First-principles data

| compound | case | method | remark | total energy relative to the wurtzite-structure film [meV per formula unit] |
|---|---|---|---|---|
| AlN in the flat-layer P6_3/mmc-type hexagonal structure (planarity imposed), 25% of cation sites occupied by Sc | clamped to the wurtzite phase's (0001) plane at +3% biaxial strain, one quasi-random Al36Sc12N48 cell | r2SCAN meta-GGA | not checked against measurements | 111.4 |
| AlN in the flat-layer P6_3/mmc-type hexagonal structure (planarity imposed), 8.33% of cation sites occupied by Gd | clamped to the wurtzite phase's (0001) plane at +3% biaxial strain, one quasi-random Al44Gd4N48 cell | DFT (PBEsol) | not checked against measurements | 189.6 |
| AlN in the flat-layer P6_3/mmc-type hexagonal structure (planarity imposed), 8.33% of cation sites occupied by La | clamped to the wurtzite phase's (0001) plane at -3% biaxial strain, one quasi-random Al44La4N48 cell | DFT-LDA | not checked against measurements | 580.5 |
| layered hexagonal (held flat) ZnO with Mg on 66.7% of the cation sites | clamped to the wurtzite phase's (0001) plane at -1% biaxial strain, one quasi-random Mg32Zn16O48 cell | DFT (PBEsol) | not checked against measurements | 195.5 |
| AlN in the flat-layer P6_3/mmc-type hexagonal structure (planarity imposed), 8.33% of cation sites occupied by Lu | clamped to the wurtzite phase's (0001) plane at +1% biaxial strain, one quasi-random Al44Lu4N48 cell | DFT-LDA | not checked against measurements | 293.9 |
| layered hexagonal (held flat) AlN with Mg on 16.7% of the cation sites and Ta on 8.33% of the cation sites | clamped to the wurtzite phase's (0001) plane at -1% biaxial strain, one quasi-random Al36Mg8Ta4N48 cell | HSE06 on r2SCAN+rVV10 geometries | not checked against measurements | 393.3 |
| Al0.75Sc0.25N in the flat-layer P6_3/mmc-type hexagonal structure (planarity imposed), 16.7% of cation sites occupied by La | clamped to the wurtzite phase's (0001) plane at 0% biaxial strain, one quasi-random Al28Sc12La8N48 cell | HSE06 on r2SCAN+rVV10 geometries | not checked against measurements | 308.1 |
| GaN in the flat-layer P6_3/mmc-type hexagonal structure (planarity imposed), 16.7% of cation sites occupied by B | clamped to the wurtzite phase's (0001) plane at -2% biaxial strain, one quasi-random Ga40B8N48 cell | r2SCAN+rVV10 | not checked against measurements | 456.7 |
| Al0.67Sc0.33N in the flat-layer P6_3/mmc-type hexagonal structure (planarity imposed), 16.7% of cation sites occupied by B | clamped to the wurtzite phase's (0001) plane at +3% biaxial strain, one quasi-random Al24Sc16B8N48 cell | HSE06 on r2SCAN+rVV10 geometries | not checked against measurements | 170.8 |
| layered hexagonal (held flat) GaN with Sc on 25% of the cation sites | clamped to the wurtzite phase's (0001) plane at +3% biaxial strain, one quasi-random Ga36Sc12N48 cell | r2SCAN+rVV10 | not checked against measurements | 237.3 |
| AlN in the flat-layer P6_3/mmc-type hexagonal structure (planarity imposed), 16.7% of cation sites occupied by B | clamped to the wurtzite phase's (0001) plane at -2% biaxial strain, one quasi-random Al40B8N48 cell | r2SCAN+rVV10 | not checked against measurements | 440.0 |
| AlN in the flat-layer P6_3/mmc-type hexagonal structure (planarity imposed), 8.33% of cation sites occupied by B | clamped to the wurtzite phase's (0001) plane at +3% biaxial strain, one quasi-random Al44B4N48 cell | DFT (PBEsol) | not checked against measurements | 210.8 |
| Al0.75Sc0.25N in the flat-layer P6_3/mmc-type hexagonal structure (planarity imposed), 16.7% of cation sites occupied by Y | clamped to the wurtzite phase's (0001) plane at -1% biaxial strain, one quasi-random Al28Sc12Y8N48 cell | DFT-LDA | not checked against measurements | 241.7 |
| layered hexagonal (held flat) Al0.67Sc0.33N with Ga on 16.7% of the cation sites | clamped to the wurtzite phase's (0001) plane at -2% biaxial strain, one quasi-random Al24Sc16Ga8N48 cell | DFT-LDA | not checked against measurements | 373.5 |
| flat-layered hexagonal phase of AlN, with out-of-plane buckling not allowed | clamped to the wurtzite phase's (0001) plane at +1% biaxial strain | RPA@r2SCAN on r2SCAN+rVV10 geometries | not checked against measurements | 359.3 |
| Al0.75Sc0.25N in the flat-layer P6_3/mmc-type hexagonal structure (planarity imposed), 8.33% of cation sites occupied by Ga | clamped to the wurtzite phase's (0001) plane at +1% biaxial strain, one quasi-random Al32Sc12Ga4N48 cell | r2SCAN+rVV10 | not checked against measurements | 240.8 |